DFT results

Q: What does r2SCAN+rVV10 give for Vac_Se× (site 1 of 5) in trigonal ordered TaWS₁.₅Se₂.₅ (space group P3m1) (48 atoms per supercell)?
A: The N(E) within ~0.4 eV of E_F is 0.357 states/eV per atom.

Task: estimate the r2SCAN meta-GGA result for Bi substituting for Se (site 1 of 4) in HfSeTe (space group P3m1) (1 in 16).
Answer: N(E) within ~0.4 eV of E_F 0.198 states/eV per atom

Task: estimate the DFT (PBEsol) result for Hᵢ× in tetragonal La₂VRh₃As₄ (space group P4̄m2) (30 atoms per supercell).
Answer: N(E) within ~0.4 eV of E_F 0.544 states/eV per atom, near-E_F spin polarization 14.87 %, net spin magnetic moment per cell 4.284 μ_B and largest local magnetic moment (spin contribution) 1.309 μ_B

Task: estimate the r2SCAN meta-GGA result for monoclinic V₂FeS₄ (space group Pm).
Answer: N(E) within ~0.4 eV of E_F 0.553 states/eV per atom

Q: What does DFT-LDA give for Li substituting for Pt (next to 3 Pt and 3 Te) in mitrofanovite Pt3Te4 (space group R-3m) (1 in 12)?
A: The N(E) within ~0.4 eV of E_F is 0.386 states/eV per atom.

Q: What does WC give for hexagonal Zr₃Rh₂AuAl₃ (space group P6̄2m)?
A: The N(E) within ~0.4 eV of E_F is 0.434 states/eV per atom.

Q: What does TM give for tetragonal ordered Ta₀.₈₇₅Nb₀.₁₂₅ (space group I4/mmm)?
A: The N(E) within ~0.4 eV of E_F is 1.346 states/eV per atom.

Q: What does HSE06 hybrid DFT give for Ga_Cu× in tetragonal ordered TiCoCuGa₀.₅Al₀.₅ (space group P4̄m2) (32 atoms per supercell)?
A: The N(E) within ~0.4 eV of E_F is 0.551 states/eV per atom.

Task: estimate the r2SCAN+SOC result for Cu_Au× (site 2 of 7) in orthorhombic Au₁₄CuGe (space group Amm2) (32 atoms per supercell).
Answer: N(E) within ~0.4 eV of E_F 0.319 states/eV per atom

Task: estimate the TM result for Cl_S (site 1 of 8) in trigonal Hf₂ZrNbS₈ (space group P3m1) (substitution level 1/32).
Answer: N(E) within ~0.4 eV of E_F 0.308 states/eV per atom

Q: What does DFT (PBEsol) give for Ag_In in rhombohedral Pd₄In₃ (space group R3̄) (substitution level 1/12)?
A: The N(E) within ~0.4 eV of E_F is 0.394 states/eV per atom.

Q: What does optB88-vdW give for Si substituting for Pd in kotulskite (PdTe) (space group P63/mmc) (1 in 16)?
A: The N(E) within ~0.4 eV of E_F is 0.545 states/eV per atom.

Q: What does HSE06 hybrid DFT give for rhombohedral Ti₇MoC₄ (space group R3m)?
A: The N(E) within ~0.4 eV of E_F is 0.447 states/eV per atom.

Task: estimate the HSE06 hybrid DFT result for a freestanding sheet of FeNiTe (remark: doubtful: the cell's symmetry or starting geometry may have kept it from a lower structure).
Answer: N(E) within ~0.4 eV of E_F 0.322 states/eV per atom, near-E_F spin polarization -33.02 % and largest local magnetic moment (spin contribution) 3.328 μ_B

Q: What does r2SCAN meta-GGA give for Ge substituting for C (site 1 of 2) in ZrTa4C3 (space group P63/mmc) (16.7% Ge)?
A: The N(E) within ~0.4 eV of E_F is 0.558 states/eV per atom.

Q: What does DFT (PBEsol) give for Ta_Zr in tetragonal Hf₃Zr₂CN₄ (space group I4/mmm) (substitution level 1/10) (remark: doubtful)?
A: The N(E) within ~0.4 eV of E_F is 0.266 states/eV per atom.